Computed values

Zn2GeSiAs4 (I-4), electrons / HSE06 with spin–orbit coupling / Seebeck coefficient at 300 K and a carrier concentration of 1e+18 cm⁻³: -351 μV/K / Seebeck coefficient at 300 K and a carrier concentration of 1e+19 cm⁻³: -171 μV/K / Seebeck coefficient at 300 K and a carrier concentration of 1e+20 cm⁻³: -73 μV/K / Seebeck coefficient at 300 K and a carrier concentration of 1e+21 cm⁻³: -37 μV/K
Y4C3 (I-43d), holes / r²SCAN with spin–orbit coupling (remark: The undoped crystal's own electrons and holes change the coefficient by 10 μV/K or more up to 10¹⁸ per cm³ at 900 K, and the second set's often at heavier doping and lower temperature too. Those values hang on the gap, and on giving electrons and holes the same relaxation time. r2SCAN usually makes a gap too narrow. HSE06 gives these bands a gap of 1.13 eV) / Seebeck coefficient at 300 K and a carrier concentration of 1e+18 cm⁻³: 436 μV/K / Seebeck coefficient at 300 K and a carrier concentration of 1e+19 cm⁻³: 244 μV/K / Seebeck coefficient at 300 K and a carrier concentration of 1e+20 cm⁻³: 90 μV/K / Seebeck coefficient at 300 K and a carrier concentration of 1e+21 cm⁻³: 24 μV/K
Ta2Ba3S8 (P2/m), mobile electrons / r²SCAN with spin–orbit coupling (remark: The undoped crystal's own electrons and holes change the coefficient by 10 μV/K or more up to 10¹⁸ per cm³ at 900 K, and the second set's often at heavier doping and lower temperature too. Those values hang on the gap, and on giving electrons and holes the same relaxation time. r2SCAN usually makes a gap too narrow. HSE06 gives these bands a gap of 1.36 eV) / Seebeck coefficient at 300 K and a carrier concentration of 1e+18 cm⁻³: -409 μV/K / Seebeck coefficient at 300 K and a carrier concentration of 1e+19 cm⁻³: -219 μV/K / Seebeck coefficient at 300 K and a carrier concentration of 1e+20 cm⁻³: -77 μV/K / Seebeck coefficient at 300 K and a carrier concentration of 1e+21 cm⁻³: -13 μV/K
AlAgGe2O6 (C2/c), holes / r²SCAN with spin–orbit coupling / Seebeck coefficient at 300 K and a carrier concentration of 1e+18 cm⁻³: 665 μV/K / Seebeck coefficient at 300 K and a carrier concentration of 1e+19 cm⁻³: 467 μV/K / Seebeck coefficient at 300 K and a carrier concentration of 1e+20 cm⁻³: 272 μV/K / Seebeck coefficient at 300 K and a carrier concentration of 1e+21 cm⁻³: 97 μV/K